[RPBE//r2SCAN+rVV10] β-Si3N4(0001) with 6.0 NH2 and 6.0 NH per nm², etch step (*N)2ZrF2 + HF(g) + H2O(g) → (*N)ZrF3 + *NH + H2O(g) (HF breaking the Zr-N back bond, with H2O as the proton's relay; once the site has reacted with 1 HF; Zr in place of the reacting Si atom; the site also has a dative bond to *NH; the site also has a dative bond to *NH2), 1.50 nm² cell (remark: not checked against measurements; a proton is already shared or passed in the adsorbed state): E_coads (both molecules before reaction, negative when bound) = -0.72 eV